{"compound": "aqueous [WO2(H2SiO4)(H3SiO4)(OH)(H2O)]²⁻", "system": "distorted octahedral, singlet, ligand bound by 2 O, protonated at O ×5; ligand, in any protonation state: silicate", "method": "ωB97M-V/SMD//B3LYP-D4 with no outer waters", "smallest Wiberg bond order of the W–O bonds to the ligand": 0.42, "max WBI(W–O) to the ligand": 0.72, "min. Wiberg BO for W–O(oxo)": 1.57, "largest W=O Wiberg bond index": 1.59, "WBO(W–OH)": 0.71, "W–OH2 Wiberg bond index": 0.17}